Compound & Space group & System & Functional & Remark & Result \\
\hline
Pt(111) with 0.9 Br per nm² on its terrace & - & etch step *PtBr + *Br → PtBr2(g) (the Pt is an adatom, and takes Br from the terrace), 1.07 nm² cell & r²SCAN+rVV10 & not checked against measurements; its electronic state is in doubt; the open-shell product is less sure & reaction energy (to the separated products) 3.89 eV; desorption energy of the gaseous product 3.99 eV \\
protonolysis reaction IrF$_6$ + CH$_3$CH(CH$_3$)OH → Ir(CH$_3$CH(CH$_3$)O)F$_5$ + HF in the gas phase & - & - & r²SCAN-D4//ωB97X-D3(BJ) & the same calculation in ωB97M-V missed its lab check on transition metals' reaction enthalpies; strong spin-orbit coupling is left out & reaction enthalpy at 298 K -62.8 kJ/mol \\
solid Mg(C5Me5)2 & - & molecular crystal, space group P21/c, 6 formula units per primitive cell & PBE0-D4//rev-vdW-DF2 & the same calculation in rev-vdW-DF2 missed its lab check on differences between like compounds & static sublimation energy (no vibrations) 90.8 kJ/mol; sublimation enthalpy at 298 K (estimated as the static energy minus 2RT) 85.8 kJ/mol; D4 dispersion part of the static sublimation energy 106.6 kJ/mol \\
cubic Ta (tantalum) & Im$\bar{3}$m & copper at a substitutional site & r²SCAN & the same calculation in PBEsol missed its lab check & isotropic principal value of the elastic dipole (positive if it expands the crystal) -7.1 eV \\